GGA-PBEsol gives the (010) surface plane of LaInPo2 (Amm2) (8.9 Å thick layer) a conduction band minimum below the vacuum level of 3.70 eV.
HSE12 predicts that a neutral O vacancy (site 1 of 3) in a sheet of As2O3 (20-atom cell) has a conduction band minimum below the vacuum level of 1.91 eV.
r2SCAN+SOC gives the (010) surface plane of Ba2CN2I2 (C2/m) (9.5 Å thick layer) a conduction band minimum below the vacuum level of 1.49 eV.
r2SCAN meta-GGA predicts that the (100) surface plane of scandium indium nitride Sc2InN3 (P4/nmm) (9.6 Å thick layer) has a conduction band minimum below the vacuum level of 3.48 eV.
GGA-PBEsol predicts that the (010) surface plane of lead telluride PbTe2 (Pnnm) (11.8 Å thick layer) has a conduction band minimum below the vacuum level of 4.14 eV.
sX-LDA gives the (001) surface plane of RbAuBr4 (rubidium tetrabromoaurate(III)) (P21/c) (4.4 Å thick layer) a conduction band minimum below the vacuum level of 5.30 eV.
r2SCAN meta-GGA predicts that the (010) surface of GaAl2N3 (Cc) (4.7 Å film) has a conduction band minimum below the vacuum level of 3.53 eV.
DFT-LDA gives the (11-20) surface plane of CdInSbSe (R3m) (13.4 Å thick layer) a conduction band minimum below the vacuum level of 4.53 eV.
HSE06 hybrid DFT predicts that the (110) surface plane of CrGeO4 (I41md) (8.8 Å thick layer) (remark: doubtful) has a conduction band minimum below the vacuum level of 7.97 eV.
r2SCAN meta-GGA gives a (001) film of TiO2 (about 7 Å thick, with Ta for the outermost Ti) a conduction band minimum below the vacuum level of 3.31 eV.
HISS gives the (100) surface plane of BaPb2F5I (P4/nmm) (9.0 Å thick layer) a conduction band minimum below the vacuum level of 3.10 eV.
TASK gives a 2D form of AcSbOSe2 (P4/nmm) (1-layer) a conduction band minimum below the vacuum level of 4.44 eV.
GGA-PBEsol gives the (100) surface of BaSrW2O8 (I-4m2) (11.8 Å film) a conduction band minimum below the vacuum level of 2.86 eV.
GGA-PBEsol predicts that the (010) surface plane of yttrium scandium indium nitride YScInN3 (Pmmn) (9.4 Å thick layer) has a conduction band minimum below the vacuum level of 2.73 eV.
DFT-LDA gives the (11-20) surface of Rb2LiRhH6 (P-3m1) (11.8 Å film) a conduction band minimum below the vacuum level of 1.88 eV.
GGA-PBEsol gives a 2D form of GaCl3 (gallium chloride) (remark: doubtful: two programs disagree under PBEsol) a conduction band minimum below the vacuum level of 3.91 eV.